Calculated properties

| Crystal | Space group | Method | Rigidity modulus [GPa] | Modulus of elasticity [GPa] |
|---|---|---|---|---|
| Pt3 Rh1 Sb4 | P-3m1 | r2SCAN | 38 | 106 |
| Cs2 F4 Mg1 | I4/mmm | r2SCAN | 19 | 48 |
| Na9CaZr24N36 | P2 | r2SCAN | 80 | 201 |
| Na2Ba4C12H7 | P-3m1 | r2SCAN | 55 | 134 |
| CoRh2Zn | Fm-3m | r2SCAN | 80 | 213 |
| Li5Ni2Co3O10 | P-1 | r2SCAN | 81 | 207 |
| As3 C10 Ge3 Ta6 V8 | Pm | r2SCAN | 118 | 301 |
| Al1 Fe2 Li1 | I4/mmm | r2SCAN | 41 | 108 |